First-principles data

r2SCAN, of the electrons alone, at long wavelengths predicts that NaPaO3 [#161] has a birefringence of 0.027 and a refractive index of 2.040.

DD-r2SCANH with spin-orbit coupling predicts that NaPaKr2Cl6 [#225] has a calculated band gap of 6.2 eV.

phonons alone in r2SCAN, at 300 K predicts that Pd3Cu2Zn [#164] has a mean free path of electrons at 300 K in r2SCAN of 55.1 nm.

r2SCAN+rVV10 predicts that Ba2Mg3SiAs2 [#194] has a density of 3.88 g/cm³, an energy above competing phases of 48 meV/atom and a cohesive energy of 3.46 eV/atom.

r2SCAN predicts that IrAs [P212121] (no spin) has an energy of formation of -0.2 eV/atom.

HSE06+D3 predicts that HgAsO3 [#162] has a calculated least direct gap of 3.08 eV, a density of 7.01 g/cm³ and an energy above competing phases of -4 meV/atom.

r2SCAN predicts that ordered CaMg0.5Cd1.5 [#194] has a density of 4.80 g/cm³, an energy above competing phases of -5 meV/atom, a cohesive energy of 1.84 eV/atom and a states at Fermi level of 0.46 per eV per atom.

r2SCAN gives SrAc2O4 [I-42d] a volume of 17 Å³/atom.